Simulation summary

Formula; Space group; Method; Bulk modulus [GPa]
ordered Ga0.4Al0.6As0.8Sb0.2; R3m, #160; PET-OMAD-S (machine-learned potential); 60